Calculated properties

We ran LDA on C incorporated on the S sublattice (C<sub>S</sub>) (site 2 of 3) in monoclinic HfS<sub>3</sub> (P2<sub>1</sub>/m) (1 in 24) (remark: doubtful: it includes the strain energy of another functional's geometry) and found that its substitution energy is 4.4 eV.
When Pb incorporated on the In sublattice (Pb<sub>In</sub>) in cubic La<sub>7</sub>In (Fm-3m) (1 in 4) is calculated with LDA (remark: doubtful: it includes the strain energy of another functional's geometry), the substitution energy is -0.3 eV.
We ran r2SCAN on Pt incorporated on the Rh sublattice (Pt<sub>Rh</sub>) (next to 11 Nb and 3 Rh) in orthorhombic Nb<sub>13</sub>Rh<sub>3</sub> (Amm2) (1 in 6) and found that its substitution energy is -0.4 eV.
When Ni incorporated on the Pd sublattice (Ni<sub>Pd</sub>) in cubic PdCu<sub>7</sub> (Fm-3m) (1 in 4) is calculated with PBEsol, the substitution energy is 0.3 eV.
We ran r²SCAN+rVV10 on Bi incorporated on the Ge sublattice (Bi<sub>Ge</sub>) in monoclinic BaZrGeO<sub>5</sub> (C2/c) (1 in 4) and found that its substitution energy is 3.8 eV.
When P incorporated on the N sublattice (P<sub>N</sub>) in tetragonal Ba<sub>2</sub>IrAgN (P4/mmm) (1 in 6) is calculated with TM, the substitution energy is 0.7 eV.
We ran MS-PBEl on Bi incorporated on the Si sublattice (Bi<sub>Si</sub>) (site 4 of 6) in orthorhombic Si<sub>8</sub>CGe<sub>7</sub> (Pmm2) (1 in 16) (remark: doubtful: it includes the strain energy of another functional's geometry) and found that its substitution energy is 1.7 eV.
When Zn incorporated on the Al sublattice (Zn<sub>Al</sub>) in tetragonal HfAlC<sub>2</sub> (P4/mmm) (1 in 8) is calculated with HSE06, the substitution energy is 2.3 eV.
When Ru incorporated on the Si sublattice (Ru<sub>Si</sub>) in tetragonal Ba<sub>3</sub>SiO<sub>5</sub> (I4/mcm) (1 in 4) is calculated with mBEEF (remark: doubtful: it includes the strain energy of another functional's geometry), the substitution energy is 8.2 eV.
When La incorporated on the Sr sublattice (La<sub>Sr</sub>) in tetragonal Sr<sub>2</sub>PdIn<sub>2</sub>Sn<sub>4</sub> (I4/mmm) (1 in 8) is calculated with BEEF-vdW (remark: doubtful: it includes the strain energy of another functional's geometry), the substitution energy is -0.4 eV.
We ran r2SCAN on Pb incorporated on the Si sublattice (Pb<sub>Si</sub>) in hexagonal MoSi<sub>2</sub> (1 in 18) (remark: doubtful) and found that its substitution energy is 3.7 eV.
We ran OFR2 on Zn incorporated on the Ga sublattice (Zn<sub>Ga</sub>) in tetragonal Mg<sub>4</sub>RhGa (I4/mcm) (1 in 4) (remark: doubtful: it includes the strain energy of another functional's geometry) and found that its substitution energy is 0.3 eV.